First-principles data

LDA gives SnRbCsBr₂Cl₄ in I4̄m2 a volume of 28.7 Å³/atom.
HSE06@PBE predicts that orthorhombic tridymite (SiO₂) in C222₁ has a calculated band gap of 7.41 eV. In the lab, SiO2 (amorphous, fused silica) shows a band gap of 9.0 eV (298 K).
PBEsol+D3(BJ) predicts that the (001) surface of orthorhombic BaBr2 in Pnma (14.8 Å film) has an ionization potential of 6.20 eV.
MS2 predicts that Al₄PAsSb₂(010) in Cm (slab thickness = 10.4 Å) has an ionization potential of 5.21 eV.
HSE06 gives Cu₃BrI₂(100) in Imm2 (slab thickness = 4.2 Å) a calculated smallest direct gap of 3.217 eV.
r2SCAN+rVV10 predicts that Br substituting for S (site 2 of 4) in Mo3ReS4Se4 in Pm (25% Br) has a density of states within about 0.4 eV of the Fermi level of 0.203 states/eV per atom.
PBEsol predicts that InBP₂(112̄0) in R3m (slab thickness = 5.4 Å) has an ionization potential of 4.29 eV.
HSE06 predicts that a 2D sheet of Ga₁₀InAlTe₁₀Se₂ (remark: doubtful: it includes the strain energy of another functional's geometry) has an energy of mixing from InGa5Te5Se and AlGa5Te5Se as such sheets of 0.245 meV/atom.